compound; symmetry; case; theory; remark; result
tantalum at a Σ7 (321)[-111] symmetrical tilt grain boundary in face-centered cubic iridium; -; taking the place of iridium atoms, 3.62 solute atoms per square nanometre; r2SCAN + Landauer transport; "this method missed its lab check on pure metals' clean boundaries; may not be converged"; "additional specific resistance due to the solute 0.107 fΩ m²; areal resistance 0.862 fΩ m²; average probability of electron reflection 63.4 %; Landauer G/A 0.7349 ×10¹⁵ S/m²"
amorphous In-Zn oxide (In:Zn = 1:5); -; "Zn atom (neighbours O at 1.90, 1.92, 1.95 and 2.33 Å; nearest metal Zn at 2.81 Å; 2.64 Å from the defect) at an O vacancy (charge +2; the missing O was bonded to 2 In and 2 Zn; nearest metals In at 2.4 Å, In at 2.5 Å, Zn at 2.6 Å, Zn at 2.6 Å and Zn at 3.4 Å)"; r2SCAN ΔSCF; "not checked against measurements; a learned potential made the glass; without the cell's charged background, about 0.2 eV higher per unit of positive charge"; Zn 2p core-level binding energy shift relative to the Zn average in the defect-free film 0.40 eV
Ni2Si; Pnma; interstitial Be; r²SCAN; -; "net Bader charge of beryllium 1.57 e; atomic magnetic moment of beryllium 0 Bohr magnetons; V_rel 11.7 Å³; nearest Be–Ni separation 1.94 Å; nearest Be–Si separation 2.30 Å"
amorphous In-Ga-Zn oxide (In:Ga:Zn = 2:1:1); -; Ga atom (bonded to 5 O at 1.88 to 2.10 Å) (the lower in coupling of 2 such), defect-free, quenched sample 8; r²SCAN; "such values missed their lab check; a learned potential made the glass"; "⁷¹Ga C_Q -18.7 MHz; asymmetry parameter of the nuclear quadrupole interaction 0.77"
the gas-phase protolysis Co(CH2CHCH2)(CO)3 + (CH3)3CNH2 → Co((CH3)3CNH)(CO)3 + CH3CHCH2; -; -; transition-state theory with Eckart tunneling on ωB97M-V//ωB97X-D3(BJ); "this method missed its lab check on rates; needs a change of spin, so may be far slower"; "log_10 Pr (reaction probability per collision, triplet path, HPL, 100 °C) -22.1; log_10 Pr (reaction probability per collision, triplet path, HPL, 200 °C) -18.6; log_10 Pr (reaction probability per collision, triplet path, HPL, 300 °C) -16.2; log_10 Pr (reaction probability per collision, triplet path, HPL, 400 °C) -14.4"
gas-phase intermediate on the protolysis route from PtF6 + HI to PtF5I + HF; -; triplet, whose only reacting bonds are the old Pt-F and the new H-F; ωB97X-D3(BJ); -; "r_H–F (bond formed during the reaction) 0.98 Å; Mayer bond index of the H-F bond that the reaction creates 0.81"
heavily doped ZnSe (F-43m) with 1.56% substitution of Se by N ([N] = 3.4×10²⁰ cm⁻³); -; neutral dopants on a regular lattice, r2SCAN cell of the dopant-free crystal, SOC off; LAK on r2SCAN geometries; the same calculation in HSE06 missed its lab check; "Burstein–Moss shift of the undoped host at the same hole concentration in the rigid-band approximation 0.178 eV; m_opt (pristine host, rigid-band model, equal hole density) 0.702 m_0; unscreened Drude plasma frequency of the pure host with equivalent rigid-band hole doping 0.821 eV"
PH3 on the bare NiO(100) surface; -; molecularly adsorbed at 0.73 per nm²; RPBE-D3//r2SCAN+rVV10; "not checked against measurements; no Hubbard U"; adsorption energy, negative when adsorption is favourable -0.83 eV
TaAs; I41md; free-standing 0.59 nm thick (001) film, 4 atomic layers, unlike faces with the top one Ta-terminated, with 8.4 F atoms/nm² adsorbed in an ordered layer on the top face, 300 K, current along the less conductive in-plane <100> axis; r²SCAN; not checked against measurements; "ballistic conductance per unit width at E − EF = -0.2 eV 3.48 G₀/nm; ballistic conductance per unit width at E − EF = -0.1 eV 3.33 G₀/nm; ballistic conductance per unit width at E − EF = +0.1 eV 2.78 G₀/nm; ballistic conductance per unit width at E − EF = +0.2 eV 2.78 G₀/nm"
tetragonal ZrO2; P4_2/nmc, tetragonal; tetragonal phase, tensile loading in the [110] direction, all other stress components relaxed; PBEsol; past the first instability in r2SCAN; "true stress at 20% tensile strain 61.7 GPa; true stress at 22.5% tensile strain 67.1 GPa; true stress at 25% tensile strain 71.8 GPa; true stress at 27.5% tensile strain 76.2 GPa; true stress at 30% tensile strain 80.0 GPa; true stress at 32.5% tensile strain 83.5 GPa"
the reaction CH2C* → CHC* + H* on Al/Cu-terminated θ-CuAl2(101); -; -; r2SCAN+rVV10//rev-vdW-DF2; "the same calculation in rev-vdW-DF2 missed its lab check; the surface itself rearranges"; activation energy from the adsorbed reactant 1.19 eV
initially bare Si(111), with adatoms and rest atoms (2×2), after adsorbing 7.8 F per nm²; -; reaction F(g) → F(surface), 1.53 nm² cell; r2SCAN+rVV10; "this method missed its lab check on metals; a rebuilt layer, which a real surface needn't reach"; average reaction energy from zero to this coverage -5.59 eV